Calculated properties

a mean-field microkinetic model on rev-vdW-DF2 (worse than guessing on published processes) gives thermal ALD of Ni on an Ni(111) substrate with sequential NiCp(NO), O₂ and CH₃OH exposures in that order (doses: 10 Pa for 2 s then 100 Pa for 10 s then 100 Pa for 10 s, with 5 s purges) (remark: this model missed its lab check; may miss an oxide, with no Hubbard U; the model has no sink for the precursor's carbon, so any that stays limits growth; saturation is unsure, as dense layers rebuild the surface; self-limited growth) a net areal density of Ni atoms added per cycle at 300 °C of 3.7 atoms/nm² and a net areal density of Ni atoms added per cycle at 400 °C of 3.6 atoms/nm².